DFT results

Cu2AgTaSe4 [P-42m]
functional: PET-OMat-S (machine-learned potential)
E_form: -0.50 eV/atom

MgMnSeTe [Pm], Cu(Mn), 1 in 8
functional: GGA-PBEsol
remark: doubtful
ΔE_sub: -0.12 eV

Cd2Zn4S3Te3 [Cm], Ga(Cd) (next to 2 S and 2 Te), 1 in 6
functional: r²SCAN
calculated largest Eg near the Fermi energy: 1.009 eV
calculated HOMO-LUMO energy gap ΔEHL: 0.000 eV

FeB-type lanthanum monosilicide, (010) slab, 8.0 Å film
functional: GGA-PBE
surface energy: 0.86 J/m2